transition-state theory on r2SCAN+rVV10 gives the reaction Mo(CO)6 → Mo(CO)5* + CO* at a full inhibitor layer of pivalic acid (bound by tBuCOOH → C5H9O* + O* + ½ H2; 2.6 per nm²) on bare (110) face of molybdenum (supercell area 1.54 nm², p<sub>gas</sub> = 10 Pa) (remark: not checked against measurements; with estimated vibrations) a log10 of net reaction events per site per second at 150 °C, disregarding competing reactions of -28.0, a log10 of net reaction events per site per second at 250 °C, disregarding competing reactions of -23.4 and a log10 of net reaction events per site per second at 350 °C, disregarding competing reactions of -20.2.

optB88-vdW//rev-vdW-DF2 predicts that SiH3I adsorbed on Si-terminated TaSi2(10-12) (remark: the same calculation in rev-vdW-DF2 missed its lab check on binding energies) has a free energy of adsorption with harmonic vibrational contributions at 200 °C and 10 Pa of 0.71 eV, a free energy of adsorption with harmonic vibrational contributions at 300 °C and 10 Pa of 0.93 eV and a free energy of adsorption with harmonic vibrational contributions at 400 °C and 10 Pa of 1.15 eV.

DFT-r2SCAN predicts that a Zn atom (bonded to 5 O; to 4 O without the defect; 2.82 Å from the defect) at interstitial H (charge +1; as a hydroxyl; nearest metals Ga at 2.5 Å, Zn at 2.7 Å, Zn at 2.7 Å, In at 2.8 Å and Zn at 2.8 Å) in a-InGaZnO<sub>4</sub> cooled at a rate of 3 × 10¹² K/s (remark: such values missed their lab check; a learned potential made the glass) has a C_Q(⁶⁷Zn) of 32.7 MHz and an EFG asymmetry parameter η of 0.36.

DFT-PBEsol gives rutile-phase TiO<sub>2</sub> containing 1 Al and 1 Ta in place of Ti atoms per 8 formula units (minimum-energy arrangement among those tried, (110) film, biaxial in-plane strain = +2%, P1, ideal rutile coordinate system with a ≤ b, monodomain, strain clamped, T = 0 K) (remark: the same calculation in r2SCAN+rVV10 missed its lab check; for one orientation of the dopants; seems to include a switch that may be irreversible; the cell is polar, so this may be a frozen ferroelectric's response; undoped rutile TiO2 comes out much too soft) a cross-plane relative permittivity ε<sub>r</sub> from the D–E chord between ±1 MV/cm of 179, an out-of-plane induced polarization at 1 MV/cm (stiffer sense) of 9.29 μC cm⁻² and a stored energy density at an out-of-plane field of 1 MV/cm in the stiffer direction of 4.35 J/cm³.

DFT-PBEsol predicts that the band of the rock of CH3 bonded to N (mixed with the antisymmetric N-C stretch of CH3 bonded to N; the 4th highest in wavenumber of 4 such; one mode per cell) at the reacting site after the step O-H* + O-Hf(C5H5)(NMe2)2* → (O)2Hf(C5H5)(NMe2)* + HNMe2 (earlier: HfCp(NMe2)3 binds at O-H and loses NMe2 as HNMe2) on amorphous SiO<sub>2</sub> with a surface OH density of 4.1 nm⁻² (simulation cell of 1.5 nm²) (remark: not checked against measurements; one small patch, and a learned potential made the glass; the product may have lower forms) has an I<sub>IR</sub> per cell (E ⊥ surface) of 0.0 km/mol.

ωB97M-V/SMD//B3LYP-D4 predicts that the cleavage of the Si–Si bond in the Si cluster model SiH<sub>2</sub>(OH)-Si(SiH<sub>3</sub>)<sub>3</sub> by HF in water (3 added explicit waters, c(etchant) = 1 mol/L, along the associative path) (remark: this method missed its lab check; in ωB97M-V/SMD it lies below a neighboring minimum, so is no barrier from that side; the vibrations don't confirm a saddle) has a Gibbs free energy ΔG at 25 °C of the second transition state, in which the Si–Si bond breaks, referenced to infinitely separated reactants of 46.7 kJ mol⁻¹.

ωB97M-V/SMD//B3LYP-D4 predicts that the aqueous cleavage of the Si-O bond of Si(OSi(OH)3)2F-OSi(OH)3 (a cluster model of SiO2) by acid hydrolysis with H3O⁺ (3 added explicit waters, c(etchant) = 1 mol/L, along the associative path) (remark: this method missed its lab check; probably too high, as the hydronium must stay beside the bond) has a free energy of the pre-reaction complex with respect to the isolated reactants at 25 °C of 27.0 kJ mol⁻¹, a ΔG<sub>TS1</sub> relative to the sum of the isolated reactants (Si–O bond making, T = 25 °C) of 78.9 kJ mol⁻¹, a relative Gibbs energy of intermediate 1 (adduct, 25 °C, separated reactants = 0) of 77.6 kJ mol⁻¹, a ΔG(separated reactants → adduct Int2) at 25 °C of 93.5 kJ mol⁻¹ and a Gibbs free energy change from the separated reactants to the product complex at 25 °C of 52.1 kJ mol⁻¹.

HSE06 (partly with r2SCAN force constants) + T-matrix and Boltzmann transport gives interstitial H in monoclinic HfO2 (space group P21/c) (charge +1, no free-carrier scattering, 1e20 defects/cm³, averaged over directions) (remark: the same calculation in r2SCAN missed its lab check on dopants that give free carriers; the defect's scattering is probably a little low; the host's anharmonic force constants fit less well than usual) a κ<sub>lat</sub> at 300 K with defect-induced IFC changes alone (defect mass set to zero) of 12.5 W m-1 K-1.

rev-vdW-DF2 predicts that Ru(EtCp)2 adsorbed on bare Ni(111) (coverage 1.20 per nm², intact) (remark: partly dissociated, with a bond stretched by over 18%) has a closest bonding distance of adsorbate Ru to surface Ni of 2.44 Å.

DFT-PBEsol gives polar orthorhombic (Pca21) Hf0.5Zr0.5O2 with Ge on 6.25% of the cation sites ((111) film at -2% biaxial strain, one quasi-random Hf15Zr15Ge2O64 cell, single domain, axis 1 the long one and 3 along the polarization as counted from fluorite) (remark: not checked against measurements) an elastic modulus C11 of 345 GPa, an elastic modulus C22 of 375 GPa, an elastic modulus C33 of 377 GPa, an elastic modulus C23 of 131 GPa, an elastic modulus C13 of 113 GPa and an elastic modulus C12 of 138 GPa.

DFT-r2SCAN gives Zn+Ti co-substituted rocksalt AlN (cation-site fractions: 4.17% Zn, 4.17% Ti) (relaxed lattice parameters and positions (zero stress), one Al<sub>44</sub>Zn<sub>2</sub>Ti<sub>2</sub>N<sub>48</sub> SQS, no configurational averaging) (remark: the same calculation in r2SCAN+rVV10 missed its lab check) an energy referenced to the wurtzite polymorph of 341.2 meV per formula unit.

LAK on r2SCAN geometries gives an O atom (bonded to 3 Zn at 1.85 to 1.93 Å) in a-InGaZnO (In:Ga:Zn = 2:2:1) (quenched structure 3, no defects) (remark: such values missed their lab check; a learned potential made the glass) an oxygen-17 quadrupolar coupling C_Q of -4.46 MHz.